Calculated properties

Q: What does GGA-PBEsol give for the Ta-Nb-W compound TaNb2W8 in C2/m?
A: The enthalpy of formation is -0.1 eV per atom.

Task: estimate the r2SCAN+SOC result for YSc2Al6 in P6/mmm (remark: doubtful: it includes the strain energy of another functional's geometry).
Answer: enthalpy of formation -0.5 eV per atom

Q: What does r²SCAN give for a substitutional palladium impurity at the nickel site (Pd(Ni)) in Ir-Ni-Cu-Al compound Ir2NiCu2Al3 in Cmm2 (1 of 4 replaced)?
A: The density of states N(E) averaged over approximately E_F ± 0.4 eV is 0.449 states/eV per atom.

Task: estimate the r²SCAN result for a neutral carbon interstitial (C(i)) in Ti-Pt-In compound Ti6PtIn in Pm-3 (32 atoms per supercell).
Answer: density of states N(E) averaged over approximately E_F ± 0.4 eV 1.022 states/eV per atom

Q: What does HSE give for the (110) facet of barium lanthanum rhodium oxide (Ba2LaRhO6) in Fm-3m (6.0 Å thick film)?
A: The calculated bandgap is 1.7 eV.

Task: estimate the r²SCAN result for a neutral gallium-on-platinum antisite (Ga(Pt)) (site 3 of 5) in Pt-Ga-Sn compound Pt12GaSn3 in P4/mmm (32 atoms per supercell).
Answer: average outward movement of the atoms coordinating the defect site -0.050 Å and maximum host-atom displacement Δr_max 0.097 Å

Q: What does HSE12s give for a (100)-oriented caesium iodate surface in Pmn21 (13.1 Å thick film)?
A: The IP is 7.0 eV.

Task: estimate the r²SCAN result for hafnium tungsten molybdenum silicide (HfW2MoSi8) in Fmmm.
Answer: length of lattice vector a 6.472 Å, b 6.475 Å and lattice parameter c 15.99 Å

Q: What does r2SCAN+SOC give for a neutral vacant niobium site (Va(Nb)) in magnesium zirconium niobium nitride (Mg4ZrNb3N8) in R-3m (32 atoms per supercell)?
A: The density of states N(E) averaged over approximately E_F ± 0.4 eV is 0.154 states/eV per atom.

Q: What does HSE give for a neutral vacant aluminum site (Va(Al)) in Ti-Au-Al compound TiAuAl2 in P4/mmm (32 atoms per supercell)?
A: The density of states N(E) averaged over approximately E_F ± 0.4 eV is 0.403 states/eV per atom.

Task: estimate the rVV10 result for a 2D sheet of cadmium tin oxide (CdSn7O8) in Pmm2 (thickness of 2 layers).
Answer: calculated lowest direct bandgap 0.592 eV

Task: estimate the r²SCAN result for the (10-10) facet of Ba-Mg-Au-Al compound Ba2MgAu6Al in R-3m (7.9 Å thick film).
Answer: γ_surf 0.7 J m⁻²

Task: estimate the GGA-PBEsol result for Fe substituting for Nb in La2NbO5 in I4/m (1 in 4).
Answer: net μ_spin per cell 3 Bohr magnetons and maximum atom-resolved spin moment 2.245 Bohr magnetons

Task: estimate the HSE result for Cd substituting for Mg in MgRh6SiAs3 in P-6m2 (25% Cd).
Answer: density of states N(E) averaged over approximately E_F ± 0.4 eV 0.320 states/eV per atom

Task: estimate the GGA-PBEsol result for Pb substituting for Ga in L12 Fe3Ga in Pm-3m (1 in 8).
Answer: density of states N(E) averaged over approximately E_F ± 0.4 eV 0.636 states/eV per atom, spin polarization near E_F -28.48 %, net μ_spin per cell 54.93 Bohr magnetons and maximum atom-resolved spin moment 2.356 Bohr magnetons

Q: What does vdW-DF2 give for a neutral vacant strontium site (Va(Sr)) in Sr-Mg-Zn compound SrMg8Zn4 in I4/mmm (52 atoms per supercell)?
A: The density of states N(E) averaged over approximately E_F ± 0.4 eV is 0.419 states/eV per atom.

Q: What does r²SCAN give for a substitutional tungsten impurity at the copper site (W(Cu)) in Cu-Sn compound Cu3Sn in P63/mmc (1 of 18 replaced)?
A: The length of lattice vector a is 5.557 Å, the lattice parameter c is 4.283 Å, the average bond length at the dopant site (12 nearest neighbors) is 2.739 Å and the volume change per atom is 2.085 %.

Q: What does r2SCAN+D3(BJ)+SOC give for a neutral molybdenum-on-tantalum antisite (Mo(Ta)) in Ta-Mo compound Ta2Mo3 in I4/mmm (25 atoms per supercell)?
A: The density of states N(E) averaged over approximately E_F ± 0.4 eV is 0.497 states/eV per atom.

Task: estimate the r²SCAN result for a (010)-oriented lithium metaplumbate surface in C2/c (4.6 Å thick film).
Answer: electron affinity (EA) 4.1 eV

Q: What does r2SCAN+rVV10 give for the (101) surface of Pt4NiAg in P4/mmm (10.7 Å film) (remark: doubtful: it includes the strain energy of another functional's geometry)?
A: The γ_surf is 2.2 J m⁻².

Q: What does r²SCAN give for a substitutional tellurium impurity at the antimony site (Te(Sb)) (next to 3 Al and 1 In) in Al3In4P5Sb2 in Cm (1 of 4 replaced)?
A: The calculated largest energy gap near the Fermi level is 0.912 eV and the calculated HOMO-LUMO gap is 0.000 eV.

Task: estimate the GGA-PBEsol result for a (100)-oriented CaRb2Cl2I2 surface in I4/mmm (5.3 Å thick film).
Answer: IP 5.8 eV

Q: What does r²SCAN give for a neutral La-on-Ca antisite in CaLaN4 in C2 (24-atom cell, from the pure elements)?
A: The formation enthalpy is -1.2 eV.

Task: estimate the r2SCAN+rVV10 result for a substitutional antimony impurity at the tin site (Sb(Sn)) in strontium tin oxide (Sr4SnO6) in R-3c (1 of 4 replaced) (remark: doubtful: it includes the strain energy of another functional's geometry).
Answer: substitution energy 2.3 eV